DFT results

At the HSE06+D3(BJ) level, Cd substituting for Ga (site 3 of 3) in InGa3Se4 (P63mc) (1 in 18) (remark: doubtful) shows a net spin magnetic moment per cell of 1 μ_B.
At the Hartree-Fock level, Sr substituting for Ba in BaOsF6 (R-3m) (1-in-4 replacement) shows a net spin magnetic moment per cell of 8 μ_B and a max. atomic spin moment m_s of 1.407 μ_B.
According to BEEF-vdW, a neutral Mo vacancy (site 1 of 2) in WMo2VTe8 (P3m1) (36-atom cell) (remark: doubtful) has a net spin magnetic moment per cell of 3.082 μ_B.
At the r²SCAN level, Lu substituting for Y (6-fold site) in Y3RuO7 (C2221) (1-in-12 replacement) (remark: not the ground state) shows a net spin magnetic moment per cell of 12 μ_B and a max. atomic spin moment m_s of 1.781 μ_B.
According to r2SCAN+rVV10, a neutral C interstitial in Sr3LaFe4O12 (Im-3m) (40-atom cell) (remark: doubtful) has a net spin magnetic moment per cell of 34.18 μ_B.
According to r2SCAN+rVV10, a neutral O monovacancy (next to 3 Mg and 3 Ni) in Mg2NiO3 (P-3m1) (54-atom host supercell) has a net spin magnetic moment per cell of 16.07 μ_B and a max. atomic spin moment m_s of 1.666 μ_B.
At the GGA-PBEsol level, Cr substituting for Si in Cu2ZnSiSe4 (copper zinc silicon selenide) (Pmn21) (1-in-4 replacement) shows a net spin magnetic moment per cell of 2 μ_B and a max. atomic spin moment m_s of 2.185 μ_B.
According to GGA-PBEsol, a neutral Mn antisite on the Mg site in Mg3MnN3 (P3) (42-atom host supercell) has a net spin magnetic moment per cell of 5 μ_B and a max. atomic spin moment m_s of 3.314 μ_B.
At the GGA-PBEsol level, Br substituting for S (site 3 of 4) in HfZrS2Se2 (P3m1) (1-in-12 replacement) (remark: doubtful) shows a net spin magnetic moment per cell of 0.000 μ_B and a max. atomic spin moment m_s of 0.000 μ_B.
According to DFT-LDA, a neutral Rb monovacancy (site 3 of 3) in FrRb3Te2 (P-4m2) (24-atom host supercell) (remark: doubtful: the moment doesn't fit the electron count, so bands are partly filled on this k-mesh) has a net spin magnetic moment per cell of 0.826 μ_B and a max. atomic spin moment m_s of 0.076 μ_B.
According to r²SCAN, N substituting for O (site 2 of 2) in Ca5CoO6 (C2/m) (1-in-18 replacement) has a net spin magnetic moment per cell of 10 μ_B and a max. atomic spin moment m_s of 2.668 μ_B.
At the mBEEF level, Ta substituting for Mg in akimotoite (magnesium metasilicate) (R-3) (1-in-8 replacement) shows a net spin magnetic moment per cell of 3 μ_B and a max. atomic spin moment m_s of 2.009 μ_B.
At the HSE12s level, Br substituting for S (next to 2 Te and 1 Zr) in a sheet of ZrTeS4 (1-in-48 replacement) shows a net spin magnetic moment per cell of 1 μ_B and a max. atomic spin moment m_s of 0.236 μ_B.
At the TPSS level, W substituting for Ge in cristobalite-type germania (P41212) (1-in-8 replacement) shows a net spin magnetic moment per cell of 1.926 μ_B and a max. atomic spin moment m_s of 1.463 μ_B.
According to GGA-PBEsol, Er substituting for W in WO3 (tungsten(VI) oxide) (P4/nmm) (12.5% Er substitution) has a net spin magnetic moment per cell of 5.999 μ_B and a max. atomic spin moment m_s of 3.115 μ_B.